compound  symmetry  system  method  remark  result
ordered Hf0.2Zr0.8Se2  P-3m1  -  N12  doubtful: it includes the strain energy of another functional's geometry  formation enthalpy -1.25 eV/atom
ordered Cr4Al0.5In0.5  P-1  -  r2SCAN-L  not the ground state; doubtful  volume per atom 12.4 A^3/atom
Ti3S2O4  C2/m  -  HSE06+D3(BJ)  doubtful: the cell and its end members may not have kept one structure  mixing enthalpy with respect to P-3m1 TiS2 and P-3m1 TiO2 30.98 meV/atom
Na2RbH3  Immm  uniaxially strained by +0.75% along [001]  HSE06  -  a-axis length 3.877 angstrom; b 4.755 angstrom; lattice parameter c 12.09 angstrom; volumetric mass density 2.005 g/cc; avg. NN distance rNN 2.429 angstrom; smallest first-neighbour distance of sodium 2.284 angstrom
PtMoTiHf  I4/mmm  -  AM05  -  volume per atom 16.4 A^3/atom
Mg2ScNbO6  R3  -  SevenNet-0 (machine-learned potential)  -  formation enthalpy -2.92 eV/atom
Pt2HfTe6  R-3  -  rev-vdW-DF2  -  K0 30 GPa
Cd4S3Se  I4/mmm  -  r2SCAN  -  a-axis length 5.517 angstrom; lattice parameter c 11.02 angstrom; volumetric mass density 6.189 g/cc; avg. NN distance rNN 2.727 angstrom
Ta2Ni4Al3Ge3  I4/mmm  -  AM05  -  DOS near EF (about ±0.4 eV) 0.333 states/eV per atom
Be4MgS2Se3  R3m  -  PBEsol  -  lowest optical phonon frequency at Γ (imaginary shown as negative) 51.14 cm-1; average high-frequency dielectric constant 5.593; zero-frequency electronic refractive index (directional average) 2.365; signed birefringence (nε − nω) -0.009
Cu2InAlS4  I-42m  -  r2SCAN+D3(BJ)-ATM  -  volume per atom 19.5 A^3/atom
Ti2CAs  R-3m  -  RPA@r2SCAN  -  energy relative to the P63/mmc phase 89.35 meV/atom
Al3Ru4Ti  I4/mmm  -  PBEsol  -  DOS near EF (about ±0.2 eV) 0.748 states/eV per atom; isotropic shear modulus μ (Hill approximation) 110.0 GPa; Hill-averaged Young's modulus 283.5 GPa; stiffness matrix element C11 385.0 GPa; stiffness matrix element C12 129.2 GPa; stiffness matrix element C13 156.4 GPa
AlGa4N4As  I-4m2  external pressure of 10 GPa  r2SCAN  -  DOS near EF (about ±0.2 eV) 0.064 states/eV per atom
ordered Al0.4In0.2Ga0.4As  Cm  under biaxial strain of -2.4% in the (010) plane  HSE06  -  theoretical energy gap 1.59 eV
Mn2FeCoHfZrSi4  P2  -  PET-OMat-S (machine-learned potential)  -  formation enthalpy -0.64 eV/atom
W2SnSe5Te  Cm  -  optB88-vdW  -  DOS near EF (about ±0.4 eV) 0.359 states/eV per atom
Ir3Os  Cmmm  -  PBEsol  -  DOS near EF (about ±0.2 eV) 0.828 states/eV per atom; Fermi velocity averaged over the Fermi surface 6.746 10⁵ m/s; Drude ħω_p (rms average over x, y and z) 9.386 eV; bulk resistivity × MFP, directional mean 4.300 10⁻¹⁶ Ω m²
TaNaF6  Fm-3m  -  MS2  -  formation enthalpy -3.09 eV/atom
Mg2TaN3  Cmc21  -  M08-SO  -  theoretical Eg^dir 6.964 eV
Hg2CdSSe2  Cmc21  -  rev-vdW-DF2  doubtful: it includes the strain energy of another functional's geometry  formation enthalpy -0.32 eV/atom
ScAlF6  Fm-3m  -  r2SCAN+D3(BJ)  without LO-TO splitting  highest-frequency Γ mode without LO–TO splitting 691 cm-1
NS2O  P-1  -  DD-r2SCANH  -  theoretical Eg^dir 4.442 eV
LiRb5O6  Imm2  -  MACE-MPA-0 (machine-learned potential)  doubtful: the cell and its end members may not have kept one structure  mixing enthalpy with respect to Immm RbO and Immm LiO 17.59 meV/atom